Computed values

According to r2SCAN+rVV10, CaRh6Sn4 in P-6m2 has a G of 50 GPa and a Young modulus of 135 GPa. According to r2SCAN+U, K2Cu3Ge4SiO14 in P-1 has a bulk modulus K of 64 GPa. At the DFT-r2SCAN level, TiV6Mo5 in P3m1 (remark: the magnetic order is undecided) shows a net spin moment of 0.16 μB per atom. At the DFT-r2SCAN level, Cu2InS3 in Cc shows a ΔEf of -0.53 eV atom⁻¹. According to r2SCAN+U+rVV10, the (211) Cu2CdO4 surface in I4_1/a (remark: may be polar) has a surface energy σ of 1.58 J/m². According to DFT-r2SCAN, the (01-18) Mg2Pd4AlSn surface in R-3m has a surface energy σ of 1.12 J/m². At the DFT-r2SCAN level, RhSbS in P2_13 shows a net spin moment of 0.00 μB per atom. According to r2SCAN+U, RaCuCdF7 in P2_1/c has a thermal-conductivity-weighted median phonon mean free path Λ50 at 300 K (Boltzmann transport, r2SCAN with Hubbard U) of 9.9 nm and a relative weight of four-phonon processes in the scattering of heat-conducting phonons at 300 K (r2SCAN+U Boltzmann transport) of 19.6 %.